Calculated properties

C16H24CoKO10 (space group #146); r²SCAN+rVV10; mean Bader charge (K): 0.89 e; mean Bader charge (Co): 0.58 e; mean Bader charge (H): 0.03 e; mean Bader charge (C): 0.59 e; mean Bader charge (O): -1.18 e
Cr2Ni9Ge (space group P4/mmm); r2SCAN (remark: metallic, and in good metals electrons carry most of the heat); bulk over shear modulus: 2.10; longitudinal sound speed: 6.05 km/s; transverse sound speed: 3.27 km/s; mean sound speed: 3.65 km/s; Debye temperature: 488 K; minimum lattice thermal conductivity: 1.4 W/(m K)
Na2TeCl5 (space group Cmcm); r²SCAN+rVV10; states at the Fermi level: 0.064 per eV per atom
C9H8N4O2S (space group #2); r²SCAN+rVV10; electrons per atom (filled shells, C 2p): 2.6; band centre from the valence band top (filled shells, C 2p): -5.22 eV; electrons per atom (filled shells, H 1s): 0.6; band centre from the valence band top (filled shells, H 1s): -6.30 eV; electrons per atom (filled shells, O 2p): 4.3; band centre from the valence band top (filled shells, O 2p): -4.11 eV
RbCdSbBr6 (space group #149); r²SCAN+rVV10 shifted to the HSE06 gap; refractive index at long wavelengths: 2.00; electronic permittivity: 4.02; refractive index at 589 nm: 2.11; birefringence at long wavelengths: 0.028; birefringence at 589 nm: 0.038; Abbe number: 13
SrHfTiIr2 (space group #119); r2SCAN; mean Bader basin volume (Sr): 18.2 Å³; mean Bader basin volume (Hf): 15.4 Å³; mean Bader basin volume (Ti): 11.7 Å³; mean Bader basin volume (Ir): 31.0 Å³
LaInAl (space group #62); r2SCAN; states at the Fermi level per eV per atom of its element (La 5d): 0.78; states at the Fermi level per eV per atom of its element (La 4f): 0.064; states at the Fermi level per eV per atom of its element (In 5s): 0.034; states at the Fermi level per eV per atom of its element (In 5p): 0.21; states at the Fermi level per eV per atom of its element (Al 3p): 0.20
Li2MnTi2S6 (space group #12); r2SCAN; electron mass (along a): 0.66 m_e; electron mass (along b): 0.79 m_e; electron mass (normal to the ab plane): 1.6 m_e
C7H13NO2 (space group #2); r²SCAN+rVV10; electron density of states mass: 3.4 m_e; effective density of conduction states at 300 K: 1.6e+20 per cm³; distance to the next conduction band: 0.21 eV; hole mass: 12 m_e; hole density of states mass: 13 m_e; effective density of valence states at 300 K: 1.2e+21 per cm³
Tl3Ni2CoF9 (space group #164); r²SCAN+U; net magnetic moment: 0.00 μB per atom
Ca3Cu6Ga2 (space group #229); r2SCAN; reflectance (450 nm): 48 %; reflectance (550 nm): 58 %; reflectance (633 nm): 61 %; reflectance (650 nm): 62 %
Mg2AgZn3 (space group #166); r2SCAN; mean Bader charge (Mg): 1.54 e; mean Bader charge (Ag): -1.28 e; mean Bader charge (Zn): -0.60 e
Ca3Ir2Cu2Si4 (space group #71); r2SCAN; states at the Fermi level: 0.30 per eV per atom
Mg3ZnGa12 (space group P4/mmm); r2SCAN; plasma frequency: 8.50 eV; rms Fermi velocity: 12.6 ×10⁵ m/s; resistivity times mean free path: 9.19 ×10⁻¹⁶ Ω m²; lowest plasma frequency: 7.55 eV; highest plasma frequency: 8.94 eV; resistivity times mean free path along best axis: 8.41 ×10⁻¹⁶ Ω m²
Rb2AgBiCl6 (space group #87); r²SCAN+rVV10; electrons per atom (filled shells, Bi 6p): 1.9; electrons per atom (filled shells, Cl 3p): 5.6; band centre from the valence band top (filled shells, Cl 3p): -2.85 eV
BaPt4As6 (space group #15); r2SCAN; bulk over shear modulus: 2.00; longitudinal sound speed: 4.49 km/s; transverse sound speed: 2.46 km/s; mean sound speed: 2.74 km/s; Debye temperature: 300 K; minimum lattice thermal conductivity: 0.71 W/(m K)